DFT results

| Formula | Case | Theory | Remark | Thickness-extensional coupling factor squared, k_t² [%] |
|---|---|---|---|---|
| wurtzite GaN with Mg on 33.3% of the cation sites and Ta on 16.7% of the cation sites | stress-free, one quasi-random Ga24Mg16Ta8N48 cell | r2SCAN | not checked against measurements | 10.5 |
| sodium- and gallium-codoped wurtzite ZnO, with 16.7% and 16.7% of cation sites occupied, respectively | fully relaxed Zn32Na8Ga8O48 supercell, one special quasi-random structure | r2SCAN+rVV10 | not checked against measurements | 9.8 |
| calcium- and zirconium-codoped wurtzite GaN, with 16.7% and 16.7% of cation sites occupied, respectively | fully relaxed Ga32Ca8Zr8N48 supercell, one special quasi-random structure | HSE06 | not checked against measurements | 6.0 |
| wurtzite-type AlN with scandium on 41.7% of the cation sites, segregated to every second (0001) plane | relaxed lattice, Al28Sc20N48 simulation cell | LDA | the same calculation in r2SCAN+rVV10 missed its lab check | 19.5 |